DFT results

We ran PBEsol on diffusion of interstitial Pt in cubic Y₂O₃ (path: the lowest for long-range travel, charge +2) (remark: a rival form or path lies close; not checked against measurements) and found that its migration volume (positive if pressure raises the barrier) is -3.7 Å³, its slope of the migration barrier with tensile biaxial strain in the (001) plane (minimum over orientations) is -124 meV/%, its slope of the migration barrier with tensile biaxial strain in the (001) plane (maximum over orientations) is 164 meV/%, its slope of the migration barrier with tensile strain under uniaxial stress along [110] (minimum over orientations) is -131 meV/% and its slope of the migration barrier with tensile strain under uniaxial stress along [110] (maximum over orientations) is 121 meV/%. When diffusion of interstitial Al in zinc blende InP (#216) (path: the lowest for long-range travel, charge +1) is calculated with PBEsol (remark: a rival form or path lies close; the same calculation in r2SCAN missed its lab check), the migration volume (positive if pressure raises the barrier) is -5.8 Å³, the slope of the migration barrier with tensile biaxial strain in the (001) plane is 21 meV/%, the slope of the migration barrier with tensile strain under uniaxial stress along [110] (minimum over orientations) is -19 meV/% and the slope of the migration barrier with tensile strain under uniaxial stress along [110] (maximum over orientations) is 40 meV/%. We ran r2SCAN on Mg migration by the interstitial mechanism in α-quartz GeO2 (P3121) (path: the lowest for long-range travel along one line, charge +2) (remark: a rival form or path lies close; not checked against measurements) and found that its migration volume (positive if pressure raises the barrier) is 3.0 Å³, its slope of the migration barrier with tensile biaxial strain in the (001) plane is -37 meV/%, its slope of the migration barrier with tensile strain under uniaxial stress along [100] (minimum over orientations) is -32 meV/% and its slope of the migration barrier with tensile strain under uniaxial stress along [100] (maximum over orientations) is 27 meV/%. We ran r2SCAN on Ag-vacancy-assisted migration of Ag-site Al in face-centered cubic Ag (path: the lowest for long-range travel) (remark: a rival form or path lies close; the same calculation in PBEsol missed its lab check) and found that its migration volume (positive if pressure raises the barrier) is 2.6 Å³, its slope of the migration barrier with tensile biaxial strain in the (111) plane (minimum over orientations) is -21 meV/%, its slope of the migration barrier with tensile biaxial strain in the (111) plane (maximum over orientations) is -9 meV/%, its slope of the migration barrier with tensile strain under uniaxial stress along [100] (minimum over orientations) is -45 meV/% and its slope of the migration barrier with tensile strain under uniaxial stress along [100] (maximum over orientations) is 19 meV/%.